Simulation summary

* ZrTe2 (space group P-3m1), neutral O interstitial, 27-atom cell: LDA near-Fermi-level density of states (DOS, window half-width ≈ 0.4 eV) 0.341 states/eV per atom
* trigonal C₂Ge₅Si (space group No. 156), neutral germanium vacancy (V(Ge)) (next to 3 Ge and 1 Si), cell size N_atoms = 32: PBEsol near-Fermi-level density of states (DOS, window half-width ≈ 0.4 eV) 0.157 states/eV per atom
* rocksalt InN (space group No. 225): PBEsol (remark: doubtful) near-Fermi-level density of states (DOS, window half-width ≈ 0.4 eV) 0.029 states/eV per atom
* rhombohedral PtRh (space group No. 166), neutral platinum vacancy (V(Pt)), cell size N_atoms = 32: optB88-vdW near-Fermi-level density of states (DOS, window half-width ≈ 0.4 eV) 1.517 states/eV per atom
* FeCoNi (space group I4mm), Al substituting for Fe, 1 in 9: PBE near-Fermi-level density of states (DOS, window half-width ≈ 0.4 eV) 1.073 states/eV per atom, spin polarization near EF -59.34 %, net μ_spin per cell 40.31 μB, maximum local spin moment 2.596 μB
* cubic Ga₄NP₃ (space group No. 215), silicon dopant on a nitrogen site (Si(N)), 1 in every 4 substituted: RPBE (remark: doubtful) near-Fermi-level density of states (DOS, window half-width ≈ 0.4 eV) 0.136 states/eV per atom
* HfTiSe4 (space group P-3m1), neutral Ti vacancy, 24-atom cell: rev-vdW-DF2 near-Fermi-level density of states (DOS, window half-width ≈ 0.4 eV) 0.399 states/eV per atom
* cubic NiRu₃Si₈ (space group No. 221): PBE near-Fermi-level density of states (DOS, window half-width ≈ 0.4 eV) 0.492 states/eV per atom, ΔH_mix relative to NiSi₂ (Fm3̄m) and RuSi₂ (Fm3̄m) -38.06 meV/atom
* orthorhombic N₃Nb₂Ti (space group No. 63): vdW-DF near-Fermi-level density of states (DOS, window half-width ≈ 0.4 eV) 0.388 states/eV per atom
* rhombohedral CuGaInO₄ (space group No. 160), neutral gallium vacancy (V(Ga)), cell size N_atoms = 28: PBE near-Fermi-level density of states (DOS, window half-width ≈ 0.4 eV) 0.307 states/eV per atom, spin polarization near EF 21.01 %, net μ_spin per cell 2.04 μB, maximum local spin moment 0.659 μB
* orthorhombic Mo₃NbS₈ (space group No. 25), indium dopant on a molybdenum site (In(Mo)) (site 1 of 3), 1 in every 6 substituted: PBE+D3(BJ) (remark: doubtful) near-Fermi-level density of states (DOS, window half-width ≈ 0.4 eV) 0.492 states/eV per atom
* NTi, carbon dopant on a nitrogen site (C(N)), 1 in every 16 substituted: PBEsol near-Fermi-level density of states (DOS, window half-width ≈ 0.4 eV) 0.401 states/eV per atom
* 6R-S₂Ta (space group No. 160), neutral tantalum vacancy (V(Ta)) (site 1 of 2), cell size N_atoms = 24: r2SCAN near-Fermi-level density of states (DOS, window half-width ≈ 0.4 eV) 0.485 states/eV per atom
* trigonal Al₂CaSi₂ (space group No. 164), gallium dopant on an aluminum site (Ga(Al)), doped with 16.7% gallium: PBE+D3 near-Fermi-level density of states (DOS, window half-width ≈ 0.4 eV) 0.143 states/eV per atom
* delta-MoN (space group P63mc), W substituting for Mo (site 2 of 2), 1 in 16: r²SCAN+SOC near-Fermi-level density of states (DOS, window half-width ≈ 0.4 eV) 0.377 states/eV per atom
* triclinic Pt₃S₂Se₂Te₂ (space group No. 1): PBEsol (remark: doubtful) near-Fermi-level density of states (DOS, window half-width ≈ 0.4 eV) 0.271 states/eV per atom
* InGa2AsSb2 (space group P3m1): r2SCAN near-Fermi-level density of states (DOS, window half-width ≈ 0.4 eV) 0.065 states/eV per atom
* orthorhombic As₉Ba₇Ga₄ (space group No. 59), neutral arsenic vacancy (V(As)) (site 5 of 5), cell size N_atoms = 40: AM05 near-Fermi-level density of states (DOS, window half-width ≈ 0.4 eV) 0.106 states/eV per atom
* orthorhombic PtRu₂ (space group No. 71): PBEsol near-Fermi-level density of states (DOS, window half-width ≈ 0.4 eV) 0.946 states/eV per atom
* orthorhombic HfSi₄Ti (space group No. 22), neutral hafnium vacancy (V(Hf)), cell size N_atoms = 36: r2SCAN near-Fermi-level density of states (DOS, window half-width ≈ 0.4 eV) 0.385 states/eV per atom
* orthorhombic PdSe₂ (space group No. 61), neutral antisite selenium on the palladium sublattice (Se(Pd)), cell size N_atoms = 24: rev-vdW-DF2 near-Fermi-level density of states (DOS, window half-width ≈ 0.4 eV) 0.540 states/eV per atom
* trigonal MoSSe₃Ta (space group No. 156): PBE near-Fermi-level density of states (DOS, window half-width ≈ 0.4 eV) 0.356 states/eV per atom
* monoclinic Pd₃Pt₂Si₈Ti₃ (space group No. 6), neutral platinum vacancy (V(Pt)) (11-fold site), cell size N_atoms = 32: PBEsol near-Fermi-level density of states (DOS, window half-width ≈ 0.4 eV) 0.510 states/eV per atom
* cubic HgLi₈Na₄Pb₃ (space group No. 221): RPBE near-Fermi-level density of states (DOS, window half-width ≈ 0.4 eV) 0.350 states/eV per atom